First-principles data

r2SCAN predicts that interstitial Cu at the Al core of the 30° Shockley partial in AlAs (F-43m) (Burgers vector 1/6⟨112⟩, line along ⟨110⟩, glide plane (111), core structure: glide set, with its core atoms paired along the line, one defect per 16.1 Å of line) has a shortest interatomic distance to Cu at the core in charge state +1 of 2.37 angstrom, a q_Löwdin(Cu) at the dislocation core, defect charge q = +1 of 0.80 e, a separation between the most favourable binding site and the centre of the dislocation core in charge state +1 of 1.4 angstrom and an excess Voronoi volume, in the undecorated dislocation core, of the lowest-energy site for defect charge +1 of 3.6 %.

r2SCAN gives interstitial copper at the 30° Shockley partial with an gallium core in cubic GaP (F-43m) (Burgers vector 1/6⟨112⟩, line along ⟨110⟩, glide plane (111), core structure: glide set, with its core atoms paired along the line, one defect per 15.4 Å of line) a distance between copper and its closest atom in the bulk, charge +1 of 2.39 angstrom and a Löwdin atomic charge on Cu in the bulk (q = +1) of 0.88 e.

r2SCAN gives Cu on In's site at the P core of the perfect 60° dislocation in InP (F-43m) (Burgers vector 1/2⟨110⟩, line along ⟨110⟩, glide plane (111), core structure: glide set, with a 5/7 ring and a single period, one defect per 16.7 Å of line) a shortest interatomic distance to Cu at the core in charge state +2 of 2.27 angstrom, a q_Löwdin(Cu) at the dislocation core, defect charge q = +2 of 0.68 e, a separation between the most favourable binding site and the centre of the dislocation core in charge state +2 of 1.3 angstrom and an excess Voronoi volume, in the undecorated dislocation core, of the lowest-energy site for defect charge +2 of -2.5 %.